substitutional Ti at the Hf site in an amorphous HfO2 stack between TiN(001) electrodes with 5.2 extra O/nm², 2.6 angstrom from the electrode's outer atomic plane at interface no. 1, bonding partners 1 N and 7 O, 8.6×10¹³ per square centimetre
functional: LAK
remark: one site in one model; not checked against measurements
formation energy at the electrode's Fermi level (against hcp Ti and hcp Hf): 1.57 eV

vacant O site in a stack of non-crystalline ZrO2 between TiN(001) contacts with 5.2×10¹⁴ more O atoms per cm², amorphous ZrO2 region, 9.6 Å away from the last atomic plane of the electrode at interface 2, bonded to 3×Zr, 8.6×10¹³ cm⁻²
functional: HSE06 hybrid DFT
remark: one site in one model; only metastable here; includes a wider rearrangement of the stack; not checked against measurements
E_f(EF,electrode) relative to molecular O2: 5.59 eV
E_scav of this O onto an interior N site of the electrode, that N pushed towards or into the interface (negative = favourable): 5.42 eV
energy change on transferring O from this site to a pre-existing N vacancy in the gate metal (negative if favorable): 1.25 eV
relocation energy of oxygen from this site to the nearest interface (negative if favorable): 4.36 eV

O vacancy in a stack of amorphous HfO2 sandwiched between W(110) electrodes, with an excess of 6.2 O per nm², 1.5 angstrom from the electrode's outer atomic plane at interface no. 1, bonding partners 1 Hf and 2 W, 8.8×10¹³ per square centimetre
functional: DFT (PBEsol)
remark: one site in one model; not checked against measurements
E_f(EF,electrode) relative to molecular O2: 4.16 eV
O scavenging energy, site to electrode interstitial (negative if favorable): 4.02 eV
relocation energy of oxygen from this site to the nearest interface (negative if favorable): 0.17 eV

oxygen vacancy in a stack of a-HfO2 between two TaN(001) electrodes, amorphous HfO2 region, 9.1 Å away from the last atomic plane of the electrode at interface 1, bonded to 4×Hf, 8.0×10¹³ cm⁻²
functional: LAK
remark: one site in one model; not checked against measurements
E_f(EF,electrode) relative to molecular O2: 6.12 eV
O scavenging energy, site to electrode interstitial (negative if favorable): 5.01 eV
energy change on transferring O from this site to a pre-existing N vacancy in the gate metal (negative if favorable): 4.72 eV
relocation energy of oxygen from this site to the nearest interface (negative if favorable): 0.85 eV

interstitial O in a stack of amorphous Al2O3 between TiN(001) electrodes, 2.5 Å inside the electrode from interface 1, 8.6×10¹³ per cm²
functional: LAK
remark: one site in one model; the defect moves or rebonds away from this site; includes a wider rearrangement of the stack; not checked against measurements
E_f(EF,electrode) relative to molecular O2: 0.57 eV

H_i in an Mo(110)/a-Al2O3/Mo(110) stack, z = 9.0 Å from the electrode's outer plane, interface 2, within a-Al2O3, 8.9×10¹³ cm⁻²
functional: r2SCAN meta-GGA
remark: one site in one model; a lone defect's would differ; only one void was searched; not checked against measurements
E_f(EF,electrode) relative to molecular H2: 0.38 eV

Al on Hf's site in a stack of amorphous HfO2 and amorphous SiO2 between TiN(001) electrodes with 1.7 more O per nm², 2.4 Å from the electrode's outer plane at interface 1 (with the amorphous HfO2), at a site bonded to 1 N + 6 O, 8.6×10¹³ per cm²
functional: DFT (PBEsol)
remark: one site in one model; not checked against measurements
formation energy at the electrode's Fermi level, against fcc Al and hcp Hf: 1.42 eV

interstitial O in a stack of amorphous SiO2 sandwiched between Ru(0001) electrodes, with an excess of 1.1 O per nm², 1.1 Å from the outermost atomic plane of the electrode at interface 2, 10.5×10¹³ cm⁻²
functional: LAK
remark: one site in one model; not checked against measurements
E_f(EF,electrode) relative to molecular O2: -2.87 eV

interstitial F in a stack of orthorhombic Hf0.5Zr0.5O2 between TiN(111) electrodes with 5.6 more O per nm², 2.1 Å from the electrode's outer plane at interface 2, 6.3×10¹³ per cm²
functional: r2SCAN meta-GGA
remark: one site in one model; not checked against measurements
E_f(EF,electrode) relative to molecular F2: -4.04 eV